DFT results

With DSH, we obtain for trigonal Cd2 Mg1 O6 Zn3 (space group P3m1) a theoretical bandgap energy of 2.28 eV.

Calculations on monoclinic Eu4 O4 S1 Se1 (space group C2/m) with MVS yield a density of states N(E) averaged over approximately E_F ± 0.4 eV of 0.623 states/eV per atom, a DOS spin polarization near E_F of 96.15 % and a highest spin moment of any atom of 5.995 μB.

With PBEsol+SOC, we obtain for hexagonal As1 C2 Hf4 Se1 (space group P-6m2) a density of states N(E) averaged over approximately E_F ± 0.2 eV of 0.335 states/eV per atom.

Calculations on trigonal Ge1 Pb3 Sn2 (space group P3m1) with DFT-LDA yield a mean atomic volume of 33.1 Å^3/atom.

With PET-OMAD-S (machine-learned potential), we obtain for V2Rh3 (space group Immm) (at 12 GPa) (remark: without LO-TO splitting) a maximum zone-center phonon frequency (no LO-TO splitting) of 262 1/cm.

With HSE, we obtain for tetragonal Ag1 Cl4 Cu3 (space group I-42m) ((001) plane strained biaxially by +0.8%) a theoretical bandgap energy of 2.17 eV.

Calculations on tetragonal Co2 Mg1 Ta1 (space group P4/mmm) ((001) plane strained biaxially by -0.8%) with GGA-PBEsol yield a mean atomic volume of 13.7 Å^3/atom.

Calculations on In5B2PSb6 (space group R3m) with PET-OMat-S (machine-learned potential) (remark: without LO-TO splitting) yield a maximum zone-center phonon frequency (no LO-TO splitting) of 652 1/cm.